First-principles data

At the PBEsol ΔSCF on r2SCAN+rVV10 geometries level, a surface Zr atom (bonded to 6 O, and to O of the adsorbate; 1.3 Å below the adsorbate-free surface's top heavy atom) beside intact adsorbed MeOH on bare monoclinic ZrO2(-111) (coverage 0.75 per nm²) (remark: its lab check passed, but had no case like this; less sure for a transition metal in a compound) shows a ΔEB(Zr 3d5/2) relative to the substrate line of 0.04 eV.